Computed values

crystal	case	method	remark	result
bare (101) surface of anatase TiO2	C atom (bonded to 3 H and C; one of 2 alike) of intact adsorbed iPrOH, coverage = 0.86/nm2	r2SCAN on r2SCAN+rVV10 geometries	-	Bader charge of C (ground state) 0.04 e; Bader charge of C (with the core hole, counting its charge) -1.10 e; adsorbate's gain of Bader electrons with the core hole (which overstates the charge transfer) 0.08; range of the initial-state C 1s shifts over the like atoms (highest less lowest) 0.26 eV
Ru(10-10) with a terrace F density of 4.4 per nm²	etch step *RuO + *F → RuOF(g) (the Ru is an adatom, and takes F from the terrace), cell area 0.92 nm²	r2SCAN+rVV10	its electronic state is in doubt; r2SCAN+rVV10's magnetism here may be an artefact; the saddle may be that of another motion	Ru-F distance at the transition state (a bond that the reaction forms) 3.87 Å; Ru-F distance at the transition state (a bond that the reaction breaks, shorter of two) 1.91 Å; Ru-F distance at the transition state (a bond that the reaction breaks, longer of two) 2.82 Å; lower bound on the transition state's imaginary frequency 78 cm-1